regular Al-O bond near the interface of Al2O3 on GaN(0001), 1.6 Å into the amorphous Al2O3 from interface 1, the Ga face, (0001), of GaN against Al2O3, total charge 0, reaction: Al-O + H2O → Al-OH + H-O by HSE06 + transition-state theory with a kT/h prefactor (remark: one path at one site in one model; the bonds that change differ from those named; more than one step, with one saddle converged; not checked against measurements) → base-10 logarithm of the zero-point-corrected forward rate in s⁻¹ at 125 °C 0.1, base-10 logarithm of the zero-point-corrected forward rate in s⁻¹ at 400 °C 5.6, log10 of the reverse-reaction rate per second with zero-point vibrational energy correction, 125 °C 6.1, log10 of the reverse-reaction rate per second with zero-point vibrational energy correction, 400 °C 9.1
gas-phase reaction e + Ge(O)H$_{2}$ → Ge(O)H⁺ + H + 2e with rearrangement of the fragment ion by CCSD(T)//ωB97X-D3(BJ) (remark: not checked against measurements) → thermochemical threshold at 0 K 8.67 eV